PET-MAD-S 1.6 (machine-learned potential) predicts that Mo3Nb3Ti2 (Pmm2) ((010) in-plane biaxial strain of +2.4%) has an atomic volume of 17.2 Å³/atom.

PET-OMat-S+D3(BJ) (machine-learned potential) predicts that ordered W0.25Mo0.75S1.5Se0.5 (Pm) (-1% uniaxial deformation along [010]) has a strain energy of 1.076 meV/atom and a σ (uniaxial, tension positive) of -1.958 GPa.